Computed values

## tetragonal PdV5 (space group #123)
r2SCAN+rVV10 results
density of states within about 0.2 eV of the Fermi energy: 1.020 states/eV per atom

## Sn2Ge13Si (space group P3m1)
DFT (r2SCAN) results
formation energy from the elements: 0.05 eV per atom

## tetragonal MnGe4S5 (space group #79), FM
rev-vdW-DF2 results
largest local magnetic moment (spin contribution): 4.192 μ_B

## CdCr2VO6 (space group R3), R3 order with 12% unlike pairs
DFT (r2SCAN) results
total magnetic moment per atom: 0.70 μB per atom

## monoclinic SbSe2 (space group #12), biaxial ε_∥ = +1%, (001) plane
rVV10 results
remark: doubtful
m_e*: 0.15 m0

## monoclinic RuV10 (space group #12)
MACE-MPA-0 (machine-learned potential) results
lowest zone-centre optic mode frequency (negative when imaginary): 159.7 cm^-1

## tetragonal Zn2Cd2RbAs3 (space group #115)
DFT-PBEsol results
average volume per atom: 24.2 Å^3/atom

## monoclinic ordered Zr0.5Ti0.5Se2 (space group #10)
HSE06+D3(BJ) results
remark: doubtful: the gap is so narrow that the bands may be crossed or inverted
calculated electronic band gap: 0.07 eV

## Hf2W2C3 (space group C2/m)
DFT (r2SCAN) results
average W-site bond length (4 nearest neighbors): 2.129 Å

## monoclinic Se2Br (space group #12)
DFT (LDA) results
formation energy from the elements: -0.23 eV per atom

## orthorhombic B4PAsSb2 (space group #38), 1 GPa
DFT-PBEsol results
calculated electronic band gap: 0.58 eV

## W2MoRh (space group R-3m)
DFT-PBEsol results
remark: without LO-TO splitting
highest Γ-point phonon frequency: 227 cm^-1